Calculations on Ga substituting for W in TaWTe4 (P-6m2) (1 in 4) with PET-MAD-S 1.6 (machine-learned potential) (remark: doubtful: it includes the strain energy of another functional's geometry) yield a substitution energy of 1.34 eV.
Calculations on a neutral Te monovacancy in a sheet of SiTe2 (calculated in a cell of 36 atoms) with vdW-DF-C09 (remark: doubtful) yield a N(E) within ~0.4 eV of E_F of 0.376 states/eV per atom.
Calculations on neutral antisite S on the Te sublattice (site 4 of 6) in Mo4SSeTe6 (P3m1, No. 156) (calculated in a cell of 36 atoms) with r2SCAN+rVV10 yield a computed electronic gap between occupied and empty levels of 0.025 eV.
Calculations on Hf3W3C2N4 (P321, No. 150) with DFT (LDA) yield an E_f of -0.99 eV per atom.
Calculations on a slab cut parallel to the (110) plane of CoPt (≈11-Å-thick layer) with DFT (PBEsol) yield a N(E) within ~0.2 eV of E_F of 1.280 states/eV per atom and a highest spin magnetic moment among all atomic sites of 1.994 μB.
With DFT (PBE), we obtain for CaCu5 (P6/mmm, No. 191) (remark: doubtful: it includes the strain energy of another functional's geometry) an E_f of -0.12 eV per atom.
Calculations on the (001) surface plane of orthorhombic MnP (11.7-Å-thick slab) with DFT (PBE) yield a surface formation energy of 1.95 J/m2.
Calculations on a neutral Te interstitial in Mo2STe3 (P3m1) (24-atom cell) with rev-vdW-DF2 (remark: doubtful) yield a M_tot per cell of 0.114 μB and a highest spin magnetic moment among all atomic sites of 0.039 μB.
With DFT (PBE), we obtain for the (11-20) surface plane of CoCuGa3 (P3m1, No. 156) (6.2-Å-thick slab) a N(E) within ~0.2 eV of E_F of 0.531 states/eV per atom.
With revPBE, we obtain for HfZrCl8 (P2, No. 3) a computed band gap of 3.64 eV.
With DFT (LDA), we obtain for Ga3PAs2 (Imm2, No. 44) (remark: doubtful: it includes the strain energy of another functional's geometry) an E_f of -0.32 eV per atom.
Calculations on a neutral Co monovacancy (site 1 of 2) in TiMoCo6 (P-6m2, No. 187) (24-atom host supercell, chemical potentials taken from the elemental phases) with r2SCAN+rVV10 (remark: doubtful: it includes the strain energy of another functional's geometry) yield a formation energy of 0.90 eV.
With rVV10, we obtain for YScInN3 (Imm2, No. 44) (remark: doubtful) a m_h* (harmonic average over directions) of 0.637 m_0.
With WC, we obtain for a neutral Ta monovacancy (site 4 of 4) in Ta4C3 (R3m, No. 160) (calculated in a cell of 28 atoms) a N(E) within ~0.4 eV of E_F of 0.385 states/eV per atom.
With DFT (PBE), we obtain for a neutral As vacancy (site 5 of 6) in InGa2Al3As6 (Pm) (24-atom cell) (remark: doubtful) a M_tot per cell of 0.190 μB and a highest spin magnetic moment among all atomic sites of 0.048 μB.
With DFT (PBEsol), we obtain for a neutral Si monovacancy in MoNiSi (F-43m, No. 216) (calculated in a cell of 24 atoms) a mean outward NN displacement Δr around the defect of 0.115 angstrom and a maximum displacement of a host atom from its unrelaxed position of 0.128 angstrom.